Simulation summary

r²SCAN+rVV10 predicts that InGeTe₃(101̄7) (#148) (outermost layer Te, subsurface Te (out of GeTe), Ge (out of GeTe), In, Te and Te) has a surface energy of 0.27 J/m2.

r2SCAN predicts that the (10-10) surface of Y3Ru4Al12 (P63/mmc) (ending in half a plane of Y over 4 Al) has a mean surface energy of 1.63 J/m² and a mean tensile surface stress averaged over directions of 1.8 N/m.

r²SCAN+rVV10 with HSE06 band edges gives substitutional nickel on the niobium site in Ag₃NbS₄ (#215) (at the defect's most favorable μ limit) (remark: further charges may be stable) a formation energy with Fermi level in mid gap of 2.37 eV.

r2SCAN gives TbAl₂(100) (#227) (outermost layer Tb, subsurface 2 Al and, on the other side, outermost layer 2 Al, subsurface Tb) a mean surface energy of 1.58 J/m² and a mean tensile surface stress averaged over directions of 1.4 N/m.